First-principles data

gaseous TiO(OH), name: hydroxooxotitanium; PBE0-D3(BJ)//ωB97X-D3(BJ) (remark: not checked against measurements); ionization energy without geometry relaxation 7.86 eV; adiabatic IE 7.15 eV; VEA 1.06 eV
NiAl (Pm-3m), Ta on Al's site; r²SCAN (remark: not checked against measurements); E_sol(Ta), μ_Ta = E_bulk(Ta), μ_Al = E_bulk(Al) 1.38 eV
gas-phase ion-pair formation e⁻ + SiMe2(OSiMe3)2 → CH3Si(O)(CH3)OSi(CH3)3⁻ + SiMe3⁺ + e⁻, parent molecule: octamethyltrisiloxane; r²SCAN-D4//ωB97X-D3(BJ) (remark: not checked against measurements); minimum energy thermochemically required for the reaction at 0 K 8.75 eV
iPrOH adsorbed on Si(100)-(2×1), with one OH and one H on each dimer, and every OH on the same side of the row, intact molecule, surface coverage 0.85 nm^-2; ωB97M-V//r²SCAN+rVV10 (remark: not checked against measurements); adsorption energy (negative if bound) -0.83 eV
bare Cu(111), C atom (bonded to 2 H and 2 C) of intact adsorbed EtCOOH, coverage 1.14 per nm²; RPBE ΔSCF on r²SCAN+rVV10 geometries (remark: not checked against measurements; the hole is probably overscreened in this small cell; a charge-transfer final state, so the main line may lie higher); core-level C 1s binding-energy shift (relative to C bonded to 2 H and 2 C in gaseous EtCOOH, after adding the adsorbate-free surface's work function) -0.53 eV
zircon-type HfSiO₄, O vacancy next to an O vacancy, charge -3, spin 1/2, about C1 symmetry, nucleus: Hf with 6 O at 2.19 to 2.68 Å and 1 Hf at 3.06 Å, with the most spin; PBEsol on HSE06 geometries; N↑ − N↓ in the atom's Voronoi cell 0.400 electrons
gaseous BeCl, name: beryllium monochloride; ωB97X-D3(BJ); zero-point vibrational energy (ZPVE) 0.051 eV; ωe 830 cm^-1
dissociative ionization of gaseous P(NH₂) to P + NH₂⁺ + 2 e⁻ by electron impact; B2GP-PLYP-D3(BJ)//ωB97X-D3(BJ) (remark: not checked against measurements; a ground state's spin is unsure); minimum energy thermochemically required for the reaction at 0 K 14.16 eV